First-principles data

crystal  space group  case  theory  remark  result
gaseous SbClBr  -  name: bromochloroantimony  ωB97M-V//ωB97X-D3(BJ)  a ground state's spin is unsure  Sb 5p character of the added electron's orbital in the geometry-optimised anion 81 %; Br 4p character of the added electron's orbital in the geometry-optimised anion 10 %; Cl 3p character of the added electron's orbital in the geometry-optimised anion 8 %; r_rms of the extra electron's orbital in the relaxed anion 2.0 Å
gallium arsenide (GaAs)  F-43m  S_As substitutional defect in the As core of a 60° full dislocation, Burgers vector 1/2⟨110⟩, line along ⟨110⟩, glide plane (111), core structure: glide set, with a 5/7 ring and a single period, one defect per 16.0 Å of line  HSE06 on r2SCAN geometries  the same calculation in r2SCAN missed its lab check in Si; includes the potential of a charged line, which depends on the cell  binding energy to the dislocation (positive = attractive) at a Fermi level 0.17 eV above the VBM 0.61 eV; binding energy to the dislocation (positive = attractive) at a Fermi level 1.08 eV above the VBM 0.81 eV
4H-silicon carbide  -  Ta interstitial, total magnetic moment 0 μB for q = +1 and 1 μB for q = 0  HISS  a lower electronic state was found; such values missed their lab check  free-to-bound emission linewidth at 0 K (electron capture in charge state +1) 0.26 eV; emission linewidth at 0 K for hole capture by the 0 charge state 0.31 eV
the gas-phase dissociative ionization e⁻ + Lu(OH) → Lu + OH⁺ + 2 e⁻  -  -  ωB97M-V//ωB97X-D3(BJ)  not checked against measurements; an atom's spin-orbit lowering may be too small  thermodynamic threshold energy at 0 K 18.98 eV
bare Ru(0001)  -  band of the N-H stretch of NH bonded to N and two Ru (one mode per cell) at the reacting site after the step N2H4 → NHNH2* + H* (N2H4 dissociates at a bond to H), 1.0 nm² cell  PBEsol  the product may have lower forms  ⟨d⟩ of the stretching bonds 1.029 Å
ruthenium aluminide (RuAl)  Pm-3m  compressed along the [100] axis, cell otherwise free to relax  r2SCAN  the structure may change to another form before the highest stress; past the first instability in r2SCAN  lowest phonon frequency at 19.5% compressive strain (small-supercell wavevectors, translational modes excluded, negative if imaginary) -4.08 THz; lowest phonon frequency at 30% compressive strain (small-supercell wavevectors, translational modes excluded, negative if imaginary) -8.05 THz
gas-phase reaction BHEt2 → BHEt + Et  -  -  a collision-limit estimate on r2SCAN-D4//PBE0-D3(BJ)  not checked against measurements  maximum possible log10 k∞ at 200 °C, k∞ in s⁻¹ -22.6; maximum possible log10 k∞ at 300 °C, k∞ in s⁻¹ -15.2; maximum possible log10 k∞ at 400 °C, k∞ in s⁻¹ -9.9
amorphous In-Ga-Zn oxide (In:Ga:Zn = 5:1:6)  -  Ga atom (neighbours O at 1.85, 1.94, 2.05 and 2.10 Å; H at 1.59 Å; nearest metal Zn at 3.14 Å; 1.59 Å from the defect) at interstitial H (charge -1; as H on metal; nearest metals Ga at 1.6 Å, Ga at 2.4 Å, Zn at 2.4 Å, Zn at 2.9 Å and In at 3.2 Å)  HSE06 ΔSCF on r2SCAN geometries  not checked against measurements; a learned potential made the glass; usually not the lowest form at this charge; without the cell's charged background, about 0.2 eV higher per unit of positive charge  Ga 2p BE shift vs. mean Ga BE of the defect-free film -0.38 eV
Mo(C6H6)2 adsorbed on Mo(110)-(2×1)-O with 0.5 ML O in threefold hollows  -  associative (non-dissociative) adsorption at 0.89 nm⁻²  rev-vdW-DF2  not checked against measurements; at best metastable, as a reacted form is lower in r2SCAN+rVV10  adsorption energy E_ads (negative = exothermic) -1.17 eV
clean Ge(001)-(2×1) with its surface layer replaced by Si  -  reaction BH3(g) → BH2* + H* (dissociative adsorption) at the two atoms of one dimer (bare Si and bare Si), 2.56 nm² simulation cell  RPBE//r2SCAN+rVV10  r2SCAN+rVV10 missed its lab check on barriers; a higher saddle may lie on the way; the saddle covers only a later part of the step  activation energy from the start of the reaction path 0.07 eV; ΔETS with reactants at infinite separation as reference -1.54 eV; reverse barrier height Eb,rev 0.04 eV
gaseous SiCl3(SH)⁺  -  doublet, cation of: trichloro(sulfanyl)silane  ωB97X-D3(BJ)  -  Hirshfeld charge q(Si) 0.39 e; per-atom Cl Hirshfeld charge 0.03 e; Hirshfeld partial charge of the hydrosulfido ligand 0.53 e; Hirshfeld spin population on the Si atom 0.03; lowest Hirshfeld spin population among the chlorine atoms 0.00; highest Hirshfeld-partitioned spin population at a single Cl center 0.04
TiO2 in its rutile form  -  (101)-oriented film, 25% of the strain needed to match MoO2, P1 symmetry  DD-PBE0 on r2SCAN+rVV10 geometries  not checked against measurements; its symmetry isn't settled  calculated energy gap 3.04 eV
isolated neutral H–Se diatomic system  -  lowest state found, head-on (180° c.m. scattering), c.m. energies  scalar-relativistic Hartree-Fock  not checked against measurements  turning-point distance for a collision energy of 1000 eV 0.1686 Å; turning-point distance for a collision energy of 3000 eV 0.0873 Å
bare Cu(111) slab  -  reaction HfCp(NMe2)3 → C11H22HfN3* + H* (by C-H scission; HfCp(NMe2)3 = (cyclopentadienyl)tris(dimethylamido)hafnium) at a full inhibitor layer of benzotriazole (bound by benzotriazole → C6H4N3* + ½ H2; 4.7 per nm²), less one molecule per cell,, surface cell area 1.48 nm², p = 10 Pa  transition-state theory on r2SCAN+rVV10  not checked against measurements; a product has no bond to the surface, and might desorb; the inhibitors move aside, over an unknown barrier; with estimated vibrations  base-10 logarithm of the per-site net rate in s⁻¹ at 150 °C, assuming no competing reactions -19.0; base-10 logarithm of the per-site net rate in s⁻¹ at 250 °C, assuming no competing reactions -15.9; base-10 logarithm of the per-site net rate in s⁻¹ at 350 °C, assuming no competing reactions -13.7
N(CH3)2 transfer from adsorbed Al(N(CH3)2)(Cp) to the Al/Ni-terminated NiAl(110) surface leaving adsorbed Al(Cp)  -  -  harmonic transition-state theory on rev-vdW-DF2  this method missed its lab check on barriers  log10(k1/s⁻¹), forward step, T = 200 °C 5.7; log10(k1/s⁻¹), forward step, T = 300 °C 7.0; log10(k1/s⁻¹), forward step, T = 400 °C 7.9; log10 of the site-normalized backward rate constant in s⁻¹ at unit coverages, 300 °C 10.0
diamond cubic silicon  -  Cd substitutional, charge -1, spin 1/2, about Cs symmetry, nucleus: Si with 4 Si at 2.36 Å, 3.72 Å from the atom with the most spin, mean of 2 alike  HSE06  sensitive to the k-mesh; the isotropic part lacks core polarization  weakest principal silicon-29 hyperfine coupling -16.2 MHz; median-magnitude eigenvalue of A(²⁹Si) -16.9 MHz; ²⁹Si A-tensor eigenvalue of greatest magnitude -30.9 MHz
gas-phase dissociative electron attachment e⁻ + SiEt(OMe)2 → Si(OMe)2 + C2H5⁻  -  -  B2GP-PLYP-D3(BJ)//ωB97X-D3(BJ)  not checked against measurements  thermodynamic threshold energy at 0 K 1.84 eV
7-layer-thick WS2 film stacked AbA-BcB-CaC-AbA-BcB-CaC-AbA  -  atomic planes listed from the bottom, A/B/C for anions and a/b/c for cations  rev-vdW-DF2  not checked against measurements  calculated energy gap 0.91 eV
gallium antimonide-I  -  P incorporated on the Sb sublattice, neutral point defects, number density 1·10²⁰ cm⁻³  PBEsol (partly with r2SCAN force constants) + T-matrix and Boltzmann transport  the same calculation in r2SCAN missed its lab check; the host's gap nearly or wholly closes in this functional  κph at T = 200 K 31.4 W/m·K; κph at T = 400 K 16.2 W/m·K; κph at T = 600 K 10.3 W/m·K
aqueous-phase [TaO(OH)3(H2O)2]  -  distorted octahedral singlet complex  B3LYP-D4/C-PCM with no outer waters  -  highest normal-mode frequency (harmonic) 3827 cm-1
NH2/NH-terminated amorphous Si3N4 (4.3 NH2/nm², 4.3 NH/nm²)  -  reaction Ru(chd)(CO)3 → Ru(chd)(CO)2* + CO (Ru(chd)(CO)3 = tricarbonyl(1,3-cyclohexadiene)ruthenium) at a full inhibitor layer of acetylacetone (enol) (bound by Hacac + NH2* → C5H7O2* + NH3; 3.4 per nm²), less one molecule per cell,, 1.16 nm² periodic slab model  ωB97M-V//r2SCAN+rVV10  not checked against measurements; its edge-sharing tetrahedra may be unusually reactive; one patch of a glass that a learned potential made; the slab has a lower form  reaction energy from the separated reactants to the adsorbed products 1.21 eV; overall energy change of reaction from isolated reactants to isolated products 1.14 eV
Bi4La3Pt3  I-43d  relaxed using the r2SCAN functional  r2SCAN + Boltzmann transport with a constant mean free path  this method missed its lab check; without dispersion, so weakly bound layers or chains may lie too far apart  apparent carrier conc. n_Hall at 295 K (from magnitude of avg. RH) 0.989 ×10²² cm⁻³; μ_Hall/ℓ (T = 295 K, MFP ℓ in nm) 1.62 cm2/V·s
polar orthorhombic Hf0.5Zr0.5O2 (space group 29) with cation-site Sc at 6.25% and compensating O vacancies on 1.56% of the O sublattice  -  biaxially strained (-1%) (111) film, one Hf15Zr15Sc2O63 special quasi-random supercell, monodomain state, direction 1 the long axis and direction 3 the polar axis, with P measured from fluorite  r2SCAN+rVV10  not checked against measurements  stiffness coefficient C11 404 GPa; stiffness coefficient C22 401 GPa; stiffness coefficient C33 398 GPa; stiffness coefficient C23 137 GPa; stiffness coefficient C13 128 GPa; stiffness coefficient C12 167 GPa
GeNbPt  Pnma  at the r2SCAN equilibrium geometry, lattice constants ordered b < a < c  LAK + Boltzmann transport with a constant mean free path  the same calculation in r2SCAN missed its lab check  apparent carrier conc. n_Hall at 295 K (from magnitude of avg. RH) 1.57 ×10²² cm⁻³; μ_Hall/ℓ (T = 295 K, MFP ℓ in nm) 1.94 cm2/V·s
a shorted capacitor of tetragonal (P4mm) BaTiO3 (001) between Pt(001) electrodes  -  21 cation planes thick, ending in BaO, fcc Pt strained to fit the film, abrupt single-domain model, planes counted from the interface that the polarization points away from  r2SCAN+rVV10  not checked against measurements  average cation Bader charge in cation layer 1 1.50 e; average cation Bader charge in cation layer 2 2.27 e; average cation Bader charge in cation layer 3 1.57 e; average cation Bader charge in cation layer 4 2.28 e; average cation Bader charge in cation layer 5 1.56 e; average cation Bader charge in cation layer 6 2.28 e
an isolated pair of neutral Y and Tl atoms  -  lowest electronic state found, positive if the Tl end is positive  scalar-relativistic r2SCAN  -  dipole moment function μ(R) at R = 1.4 Å -5.55 D; dipole moment function μ(R) at R = 1.5 Å -4.95 D; dipole moment function μ(R) at R = 1.6 Å -4.34 D; dipole moment function μ(R) at R = 1.8 Å -3.37 D; dipole moment function μ(R) at R = 2 Å -2.79 D; dipole moment function μ(R) at R = 2.2 Å -0.72 D
Si-substituted HfO2 (monoclinic, P21/c) with a Si cation fraction of 9.38%  -  zero pressure, one Hf29Si3O64 SQS  LDA  not checked against measurements; the polar phase is strongly distorted; the monoclinic phase is strongly distorted  energy relative to the polar o-phase (Pca2_1) -37.5 meV per formula unit
Ir(EtCp)(chd) adsorbed on Ir(211)  -  chd: 1,3-cyclohexadiene  rev-vdW-DF2  this method missed its lab check on binding energies  ΔG_ads (harmonic approximation, 200 °C, 10 Pa) -3.52 eV; ΔG_ads (harmonic approximation, 300 °C, 10 Pa) -3.20 eV; ΔG_ads (harmonic approximation, 400 °C, 10 Pa) -2.89 eV
scandium trialuminide (Al3Sc)  Pm-3m  Sc on the Al site  RPBE + dilute-defect thermodynamics  not checked against measurements  E_f^eff (300 °C, stoichiometric) 1.52 eV; apparent activation energy of defect formation at 300 °C for a 0.2 at.% Al excess 2.99 eV; apparent activation energy of defect formation at 300 °C for a 0.2 at.% Sc excess 0.00 eV
As substituting for Si at the coincidence interface of tetragonal WSi2(110) with Si-terminated 3C-SiC(111)  -  one solute atom per 0.71 nm², matched at 4:9 surface cells, rotated by 0.2°, SiC strained by -1.7% and -2.5%  RPBE  the same calculation in r2SCAN missed its lab check; an idealized interface, with no sites tried inside the SiC; includes a transfer of charge that parted faces wouldn't have  Rice-Wang change in work of separation per solute atom, solute on the SiC fracture surface (negative if embrittling) -1.38 eV
C  Fd-3m  under a constant hydrostatic pressure of 8 GPa, in tension along [111], other stresses relaxed, stress and strain counted from the hydrostatic state  r2SCAN  -  bond length d of the most stretched C–C pair at a tensile strain of 0% 1.532 Å; bond length d of the most stretched C–C pair at a tensile strain of 1% 1.547 Å; bond length d of the most stretched C–C pair at a tensile strain of 2.5% 1.570 Å; bond length d of the most stretched C–C pair at a tensile strain of 5% 1.612 Å; bond length d of the most stretched C–C pair at a tensile strain of 7.5% 1.658 Å; bond length d of the most stretched C–C pair at a tensile strain of 10% 1.711 Å
a free-standing (10-10) film of 6 cation layers cut from wurtzite (P63mc) AlN  -  2×1 cell, with 1 H2O taken up on each face per 31 Å² cell  LDA on r2SCAN+rVV10 geometries  the same calculation in r2SCAN+rVV10 missed its lab check  surface energy per unit area (mean of both faces, relative to the crystal and free H2O at 0 K) 0.43 J m⁻²; reaction energy per H2O taken up by the bare film (negative if exothermic) -3.913 eV